DFT results

alpha-Al2O3 (space group R-3c), point defect Rh(i), charge -1, atom: Al with 5 O at 1.77 to 2.13 Å and 1 Rh at 2.20 Å, 2.1 Å from the defect
functional: r2SCAN ΔSCF
remark: such values missed their lab check, which had only other elements
core-level Al 2p binding-energy shift (relative to the perfect crystal): -1.33 eV
initial-state part of the Al 2p shift (relative to the perfect crystal): -0.89 eV
final-state (screening) part of the Al 2p shift (relative to the perfect crystal): -0.44 eV